Compound; Space group; Functional; Density of states within about 0.4 eV of the Fermi energy [states/eV per atom]
tetragonal Sr4Ir4TlCdSi2; I4mm, tetragonal; optB88-vdW; 0.424